C18H19Br2FeN6O3S2 in #9 was studied in r²SCAN+rVV10 (remark: doubtful: the run may have ended in a false, metastable or unconverged electronic or spin state), where its computed electronic band gap equals 1.01 eV.
W3Sr2O8 in #12 (-2.4% biaxial strain in the (010) plane) was studied in HSE06 (remark: doubtful), where its computed electronic band gap equals 0.22 eV.
Within HSE06, PdBa2O2F2 in #139 (remark: doubtful) is found to have a computed electronic band gap of 0.46 eV.
B19 PtV in #51 (+2.4% uniaxial strain along [100]) was studied in TM, where its computed electronic band gap equals 0.00 eV.